| Compound | Space group | Case | Method | Remark | Result |
|---|---|---|---|---|---|
| MnCdTe2 | R3m | at 0.5 GPa | PET-OMat-S (machine-learned potential) | not the ground state | volume 34 Å³/atom |
| Cd₄S₃Te | P3m1, trigonal | - | WC | doubtful: it includes the strain energy of another functional's geometry | formation energy -0.5 eV/atom |
| In₆GaP₇ (indium gallium phosphide) | R3m, rhombohedral | - | MS2 | - | theoretical band gap 0.9 eV |
| GeSi₂O₆ | C222, orthorhombic | (001) in-plane biaxial strain of +0.5% | DFT (LDA) | - | volume 14 Å³/atom |